First-principles data

1. Ruddlesden–Popper K₂SrTa₂O₇, uniaxial [110] strain of -3%: PBEsol me* 0.42 m_0